tetragonal Ti₂CoNiPt₂Zn₂ [P4̄m2, no. 115] / r²SCAN / DOS at the Fermi level (SOC included): 0.49 per eV per atom / cohesion energy calculated with SO coupling: 4.60 eV atom⁻¹